Calculated properties

BEEF-vdW run on ZnVAlO₄ (Imma, orthorhombic), spin-polarized, FM (remark: doubtful: it includes the strain energy of another functional's geometry) finished: formation energy = -2.4 eV per atom
LDA run on MnSn2 (I4/mcm) finished: formation energy = 0.0 eV per atom; vs measured: formation enthalpy = -27.4 kJ/mol (tetragonal, 298 K)
HSE06 run on Au₃AgBi₂In₂ (Cm, monoclinic) (remark: doubtful: it includes the strain energy of another functional's geometry) finished: formation energy = 0.0 eV per atom
SOGGA run on Co2Ag2Cu3 (I4mm) (remark: doubtful: it includes the strain energy of another functional's geometry) finished: formation energy = 0.3 eV per atom
HSE06 run on SrPtAu₄ (P6̄m2, hexagonal) (remark: doubtful: it includes the strain energy of another functional's geometry) finished: formation energy = -0.5 eV per atom
r2SCAN+rVV10 run on FePdSe₄ (R3̄, rhombohedral) (remark: doubtful: it includes the strain energy of another functional's geometry) finished: formation energy = -0.3 eV per atom
r2SCAN+rVV10 run on V₂MoCrN₄ (P6̄m2, hexagonal) finished: formation energy = -0.9 eV per atom
TM run on NiAg₂CuSn₂ (Immm, orthorhombic) finished: formation energy = 0.0 eV per atom
MACE-MPA-0 (machine-learned potential) run on ordered ZrSiTe₀.₅Se₀.₂₅S₀.₂₅ (Aem2, orthorhombic) (remark: doubtful: it relaxed to a cell whose proportions differ from the given one's by over 8%) finished: formation energy = -1.0 eV per atom
PBEsol run on SnV₄CGe₄ (I4̄m2, tetragonal) finished: formation energy = 0.4 eV per atom
rev-vdW-DF2 run on V₃S₂Te₄ (P3m1, trigonal) finished: formation energy = -0.5 eV per atom
r2SCAN run on Ba₅BiAsO₂ (Cm, monoclinic) finished: formation energy = -1.9 eV per atom